{"compound": "CuMg14NiO16", "space_group": "#47", "method": "r2SCAN+U", "bulk modulus B_0 [GPa]": 170}